1. ZrTa2Al4 (space group I4/mmm): HSE06 bulk elastic modulus 145 GPa
2. ordered Rb0.5Na0.5TlBr0.5Cl1.5 (space group No. 6): PBEsol bulk elastic modulus 16 GPa
3. In3GaAsBi3 (space group R3m): PET-OMat-S (machine-learned potential) bulk elastic modulus 33 GPa
4. ordered SrSe0.25Te0.5S0.25 (space group No. 65): PBEsol bulk elastic modulus 41 GPa
5. Nb2VMo intermetallic (space group No. 216): r²SCAN bulk elastic modulus 201 GPa
6. lanthanum palladium telluride LaPdTe (space group No. 187): rev-vdW-DF2 bulk elastic modulus 80 GPa
7. CdRhNiHg intermetallic (space group No. 216): HSE06 bulk elastic modulus 142 GPa
8. Ta4Ni7Ir intermetallic (space group No. 12): MACE-MPA-0 (machine-learned potential) bulk elastic modulus 222 GPa
9. Mo6RuAl intermetallic (space group No. 200): PBEsol bulk elastic modulus 263 GPa
10. Pb3SnSe3Te (space group No. 160): PBEsol bulk elastic modulus 51 GPa
11. La2AsO2 (space group I4/mmm): SevenNet-l3i5 (machine-learned potential) bulk elastic modulus 54 GPa
12. zirconium copper silicide ZrCuSi (space group No. 187): PBEsol (remark: doubtful: two programs disagree under PBEsol) bulk elastic modulus 132 GPa
13. Ca2Na2SeTeF2 (space group No. 99): SevenNet-0 (machine-learned potential) bulk elastic modulus 42 GPa
14. sodium tin hydride NaSnH (space group No. 40): r²SCAN bulk elastic modulus 20 GPa
15. calcium tantalum oxide CaTa2O6 (space group No. 123): SOGGA bulk elastic modulus 214 GPa
16. NaKTe (space group F-43m): PBEsol bulk elastic modulus 17 GPa
17. LaRh2B2N (space group No. 139): PBEsol bulk elastic modulus 217 GPa
18. MgZnGeS4 (space group No. 82): PET-OMat-S+D3(BJ) (machine-learned potential) bulk elastic modulus 44 GPa
19. Ti2SSeTe2 (space group P3m1): r2SCAN+rVV10 bulk elastic modulus 33 GPa
20. Hf2ZrAl intermetallic (space group No. 123): MACE-MPA-0 (machine-learned potential) bulk elastic modulus 126 GPa
21. Ca4La4IrRu (space group I4/mmm): PET-OMAD-S (machine-learned potential) bulk elastic modulus 39 GPa
22. Hf2WNi intermetallic (space group No. 123): SevenNet-l3i5 (machine-learned potential) bulk elastic modulus 165 GPa
23. NbCoPb intermetallic (space group No. 216): LDA bulk elastic modulus 168 GPa
24. Ag2HgSiS4 (space group No. 31): MACE-MPA-0 (machine-learned potential) bulk elastic modulus 50 GPa